formula  space group  system  theory  B_0 [GPa]  experimental value
Ca3MnMo3NaO16  P-4, #81  -  r2SCAN+rVV10  72  -
thallium indium tungsten oxide TlInW2O8  P-3m1, #164  -  r2SCAN+rVV10  44  -
intermetallic CoRhGa2  Fm-3m, #225  no spin  DFT-r2SCAN  206  -
copper rhenium oxide Cu5Re2O10  P-1, #2  -  DFT-r2SCAN  26  -
GeNi6P2  P-62m, #189  -  DFT-r2SCAN  197  -
AsPSc2  P6_3/mmc, #194  -  DFT-r2SCAN  97  -
TiMoGa2Ge2  F222  -  DFT-r2SCAN  143  -
C9Hf13N7Ta2W  P4/mmm, #123  -  DFT-r2SCAN  271  -
BrGe7Sc6  Cmcm, #63  -  r2SCAN+rVV10  72  -
strontium lanthanum copper oxide SrLa2Cu2O7  I4mm, #107  -  DFT-r2SCAN  162  -
nickel gallium germanide Ni2GaGe  P2_1, #4  -  DFT-r2SCAN  159  -
intermetallic Co3Pt  P2/c, #13  -  DFT-r2SCAN  220  -
Cs2Cu2MgI3Br3  P21/m  -  r2SCAN+rVV10  17  -
Cd5Hg4S8Te2Zn  C2, #5  -  r2SCAN+rVV10  58  -
Ba2Sc12Pd10CuSb12S2  Pmm2  -  DFT-r2SCAN  90  -
AuO4P  P4/n, #85  -  r2SCAN+D4  35  -
copper gallium sulfide Cu3GaS4  I-42m, #121  -  DFT-r2SCAN  88  -
calcium yttrium germanide Ca5YGe3  Cccm, #66  -  DFT-r2SCAN  42  -
B12BeH12  R-3, #148  -  DFT-r2SCAN  14  -
iridium vanadium oxide IrV2O6  P4_2/mnm, #136  -  DFT-r2SCAN  257  -
calcium scandium indium sulfide Ca3Sc8In3S16  R-3m, #166  -  DFT-r2SCAN  51  -
intermetallic MnFeCo2  P4/nmm, #129  -  DFT-r2SCAN  165  -
intermetallic Ca3Cd8  Immm, #71  -  DFT-r2SCAN  42  -
lithium strontium bismuth selenide LiSr2BiSe  P2_1/m, #11  -  DFT-r2SCAN  35  -
F2La2O4TeY2  I4/mmm, #139  -  DFT-r2SCAN  97  -
AsMn8O33Sb15  Pm, #6  -  r2SCAN+U  47  -
intermetallic FeNiPt  Cmcm, #63  -  DFT-r2SCAN  217  -
BGeLiO5Zn  Pbam, #55  -  DFT-r2SCAN  157  -
thorium hafnium oxide ThHfO4  P2/c, #13  -  DFT-r2SCAN  173  -
NaNdO2  I41/amd  -  DFT-r2SCAN  93  -
CuAu-ordered AlCuS2  -  -  DFT-r2SCAN  90  AlCuS2 (chalcopyrite, I-42d): bulk modulus = 94 GPa
niobium rhodium phosphide NbRh5P  P4/mmm, #123  -  DFT-r2SCAN  259  -